DFT results

SevenNet-0+D3(BJ) (machine-learned potential) gives K2ScSbTe3S [Pm] a bulk modulus B of 28 GPa.